DFT results

Calculations on the reaction O-H* + Hf(OiPr)4 → O-Hf(OiPr)3* + iPrOH (Hf(OiPr)4 = tetraisopropoxohafnium) on amorphous HfO2 with 6.7 OH per nm² (2.39 nm² cell) with HSE06-D3(BJ)//r2SCAN+rVV10 (remark: not checked against measurements; one patch of a glass that a learned potential made) yield a reaction energy (from the separated reactants to the adsorbed products) of -2.83 eV, a reaction energy (from the separated reactants to the separated products) of -2.01 eV, a reaction energy (from the separated reactants to the separated products, with the surface annealed) of -2.12 eV and a desorption energy of the gaseous product of 0.81 eV.